Computed values

* BaHfS3 in Pnma, neutral Ba vacancy, Ba-rich: r²SCAN energy of formation 7.89 eV